Crystal; Symmetry; Case; Functional; Calculated direct gap E_g,dir [eV]; experimental value
carbon dioxide; P42/mnm; -; r2SCAN; 1.422; -
vacancy-ordered double perovskite Cs2PbCl6; Fm-3m; at 3 GPa; PBEsol; 0.976; -
HgInAlTe4; I-4; -; PBEsol; 0.947; -
Sr2ScTaO6; Pmm2; -; HSE06; 3.045; -
MgPbO2; Amm2; -; vdW-DF-C09; 1.218; -
LiNbN2; R-3m; -; PW91; 1.391; -
BaSnP2O8; C2/m; uniaxial [010] strain of -1.5%; HSE06; 5.680; unstrained BaSnP2O8 (C2/m): optical gap = 3.65 eV (UV absorption edge, UV-Vis absorption)
ZrHf2S4Se2; P3m1; biaxially strained by +1% in the (0001) plane; LDA; 1.138; -